Simulation summary

According to r²SCAN+U, Nb5Cu4Pb5 (Cmmm) has a volumetric mass density of 10.20 g/cm^3 and a density of states at the Fermi energy of 0.48 per eV per atom.
According to r²SCANh, RuTiGa14Bi8O36 (P2) has a theoretical E_g of 1.7 eV.
According to DFT-r2SCAN, Ni2TcV5 (P-4m2) has a theoretical E_g of 0.0 eV.
According to DFT-r2SCAN, ZnNa2GeS4 (Pc) has a magnetic moment per atom of 0.0 μB/atom.
At the DFT-r2SCAN level, IrBaGe3 (P4/nmm) shows a shear modulus of elasticity of 26 GPa and a Young's modulus of elasticity of 70 GPa.
At the DFT-r2SCAN level, Hf6C5H (C2/m) shows a volumetric mass density of 12.53 g/cm^3, an E_compound − E_competing phases of 14 meV atom⁻¹, a cohesive energy (E_coh) of 7.60 eV per atom and a density of states at the Fermi energy of 0.26 per eV per atom.
According to the study of doping limits (r²SCAN+rVV10, against HSE06's band edges), Ga5InS6 (Cm) has a p-type doping limit above the VBM of -0.22 eV, an E_C − E_F at the n-type doping limit of 0.14 eV and a higher of the two doping limits, each measured into the gap from its band edge of 0.14 eV.
According to DFT-r2SCAN, the (20-1) ordered CuGaTe0.5Se1.5 surface (C2) has a surface energy γ of 0.4 J m-2.